Calculated properties

Within r2SCAN+rVV10//rev-vdW-DF2, the splitting of surface-bound MoBr₃ into surface-bound MoBr₂ and one bromine adatom on the molybdenum/silicon-terminated (110) face of tetragonal MoSi₂ (remark: the same calculation in rev-vdW-DF2 missed its lab check; no saddle, and the path may rise further; the top lies below the separated reactants or products) is found to have an E_a along the proposed path (from the adsorbed reactant) of -0.20 eV.